Computed values

With r²SCAN, we obtain for N at the Σ3 (112)[1-10] symmetric tilt grain boundary in bcc Ta (one solute atom per 0.80 nm²) (remark: this method missed its lab check) a segregation energy from an interstitial site in bulk Ta (negative if bound) (most stable site) of -0.39 eV.